First-principles data

cubic AgTeF6 in Fm-3m / DFT-r2SCAN / volume: 19.7 Å³/atom
monoclinic Pd4Pt4Si in Cm / SOGGA / volume: 14.3 Å³/atom